Simulation summary

crystal  symmetry  system  theory  remark  maximum zone-center phonon frequency (no LO-TO splitting) [cm⁻¹]  experimental value
Ba3CaH8  No. 221  -  PBE  without LO-TO splitting  961  -
CsCdBr3  P63/mmc  +1% uniaxial strain along [11-20]  PBE  without LO-TO splitting  167  -
InAl2N3  No. 119  -  PBEsol+D3(BJ)  without LO-TO splitting  718  -
Zr2CN  No. 164  -  PET-MAD-S 1.6 (machine-learned potential)  without LO-TO splitting  673  -
BC2N  No. 17  at 6 GPa  PBE  without LO-TO splitting  1244  -
zinc blende CdSe  -  -1.5% uniaxial strain along [001]  PBE  without LO-TO splitting  158  unstrained CdSe (zincblende, F-43m): zone-centre TO phonon = 169 cm⁻¹ (300 K)
TiSi  No. 65  +2.25% shear strain between [010] and [001]  LDA  without LO-TO splitting  371  -
layered perovskite Sr2MoO4  No. 139  -  SevenNet-0 (machine-learned potential)  without LO-TO splitting  557  -
WSe2  -  two-dimensional crystal  PBE  without LO-TO splitting  289  -
La2YAlO6  No. 156  -  SevenNet-l3i5 (machine-learned potential)  without LO-TO splitting  674  -
Sr6CN2Te  No. 123  -  PBEsol  without LO-TO splitting  451  -
GaBP2  P3m1  -  SevenNet-0 (machine-learned potential)  without LO-TO splitting  600  -
B19′ NiTi  -  -4.5% biaxial strain in the (010) plane  MEAM (force field)  doubtful: it relaxed to a cell whose proportions differ from the given one's by over 8%; without LO-TO splitting  313  -
BaSrPt2O6  No. 187  -  MACE-MPA-0+D3(BJ) (machine-learned potential)  without LO-TO splitting  592  -
GeSi2  Imm2  +1.6% biaxial strain in the (001) plane, other dimensions held  PBEsol  without LO-TO splitting  461  -
Co2PI  P-6m2  -  PET-OMat-S (machine-learned potential)  without LO-TO splitting  332  -